Calculated properties

* Sn2BiSb3Te8 (Pm, #6): MACE-MPA-0 (machine-learned potential) Voigt–Reuss–Hill shear modulus 9.02 GPa, VRH Young's modulus 24.85 GPa, frequency of the highest optical mode at Γ in the computed cell 140.0 cm⁻¹, ν_VRH 0.378, longitudinal sound speed in the polycrystalline material 2.627 km/s, transverse sound velocity vt of the polycrystalline aggregate 1.162 km/s
* TiSn2S6 (C2/m, #12): PET-MAD-S 1.6+D3(BJ) (machine-learned potential) Voigt–Reuss–Hill shear modulus 22.95 GPa, VRH Young's modulus 57.19 GPa, ν_VRH 0.246